First-principles data

[r2SCAN] orthorhombic Ga2Zn4Ag5Cu (Pmm2): shear modulus of elasticity = 27 GPa, elastic modulus = 74 GPa
[r2SCAN] rhombohedral Ti4RbN5 (R-3m): shear modulus of elasticity = 120 GPa, elastic modulus = 300 GPa
[r2SCAN] cubic Bi3LaO6 (Ia-3): shear modulus of elasticity = 20 GPa, elastic modulus = 58 GPa
[r2SCAN] orthorhombic BiTlO3 (Pna2_1): shear modulus of elasticity = 28 GPa, elastic modulus = 74 GPa
[r2SCAN] monoclinic Ta2ZrC3 (C2/m): shear modulus of elasticity = 218 GPa, elastic modulus = 527 GPa
[r2SCAN] HfTaIr6 (Fm-3m): shear modulus of elasticity = 200 GPa, elastic modulus = 498 GPa
[r2SCAN] Nb4C3 (Cmmm): shear modulus of elasticity = 153 GPa, elastic modulus = 384 GPa
[r2SCAN+rVV10] tetragonal InNb (P4/nmm): shear modulus of elasticity = 53 GPa, elastic modulus = 140 GPa
[r2SCAN] Zr5Ge4 (Pnma): shear modulus of elasticity = 75 GPa, elastic modulus = 188 GPa
[r2SCAN] MnRhGe (Pnma): shear modulus of elasticity = 55 GPa, elastic modulus = 146 GPa
[r2SCAN+rVV10] tetragonal Ga2MgSiAs4 (I-42m): shear modulus of elasticity = 39 GPa, elastic modulus = 99 GPa
[r2SCAN] hexagonal Hg3Pt6CaB2 (P6/mmm): shear modulus of elasticity = 38 GPa, elastic modulus = 104 GPa
[r2SCAN] rhombohedral Mg2Ag2O3 (R-3m): shear modulus of elasticity = 53 GPa, elastic modulus = 141 GPa
[r2SCAN+U+rVV10] trigonal Ni5Li2O6 (P-3m1): shear modulus of elasticity = 89 GPa, elastic modulus = 222 GPa
[r2SCAN+rVV10] triclinic Sc31As10S30 (P-1): shear modulus of elasticity = 35 GPa, elastic modulus = 87 GPa
[r2SCAN] orthorhombic Co3Pr2Ge5 (Ibam): shear modulus of elasticity = 60 GPa, elastic modulus = 152 GPa
[r2SCAN+rVV10] cubic InZn4K3F12 (Im-3m): shear modulus of elasticity = 39 GPa, elastic modulus = 102 GPa
[LDA] cubic Pt3LaSe4 (Pm-3n): shear modulus of elasticity = 27 GPa, elastic modulus = 75 GPa
[r2SCAN+U] SrCu3Ti4O12 (Im-3): shear modulus of elasticity = 125 GPa, elastic modulus = 316 GPa
[r2SCAN] rhombohedral Al4Pt2Li (R-3m): shear modulus of elasticity = 59 GPa, elastic modulus = 155 GPa
[r2SCAN+rVV10] rhombohedral Sc2MgTe4 (R-3m): shear modulus of elasticity = 22 GPa, elastic modulus = 54 GPa
[r2SCAN] Sr3Ca4Zn8Os(CO3)16 (R-3): shear modulus of elasticity = 39 GPa, elastic modulus = 103 GPa
[r2SCAN] orthorhombic ThBaS3 (Pnma): shear modulus of elasticity = 25 GPa, elastic modulus = 66 GPa
[r2SCAN] trigonal Th2CsTeSe2 (P-3m1): shear modulus of elasticity = 16 GPa, elastic modulus = 44 GPa